First-principles data

We ran r2SCAN on a Ga atom (bonded to 4 O; 2.71 Å from the defect) at interstitial H (charge -1; as H on metal; nearest metals Zn at 1.6 Å, Zn at 1.7 Å, Ga at 2.7 Å, In at 2.9 Å and In at 3.3 Å) in amorphous InGaZnO4 cooled from the melt at 3 K/ps (remark: such values missed their lab check; a learned potential made the glass; usually not the lowest form at this charge) and found that its quadrupole coupling C_Q of ⁷¹Ga is 19.5 MHz and its field-gradient asymmetry η is 0.38.
When the gas-phase reaction Fe(cod)(CO)3 → Fe(CO)3 + cod (cod: 1,5-cyclooctadiene) is calculated with a collision-limit estimate on ωB97M-V//PBE0-D3(BJ) (remark: not checked against measurements; unsure, as CCSD(T) disagrees), the log10 of an upper bound on the high-pressure rate constant in s⁻¹ (200 °C) is 1.1, the log10 of an upper bound on the high-pressure rate constant in s⁻¹ (300 °C) is 4.7 and the log10 of an upper bound on the high-pressure rate constant in s⁻¹ (400 °C) is 7.1.
When the reaction SiHCl3* → SiCl3* + H* on Ru(0001) is calculated with r2SCAN+rVV10//rev-vdW-DF2 (remark: the same calculation in rev-vdW-DF2 missed its lab check; it probably has a faster way to split; the saddle is mainly another motion than the bond's breaking), the activation barrier from the adsorbed reactant is 0.20 eV and the energy of the transition state relative to the gas-phase reactant is -0.62 eV.
When HCl adsorbed on fluorinated bixbyite Y2O3(111) with 9.3 F per nm² (coverage 0.52 per nm², reacted: split into Cl (on Y) and H (on O), 1 Cl-H bond opened) is calculated with HSE06-D3//r2SCAN+rVV10 (remark: not checked against measurements; one of several forms of this termination; other products may be lower), the reactive adsorption energy from the gas (negative if exothermic) is -1.73 eV.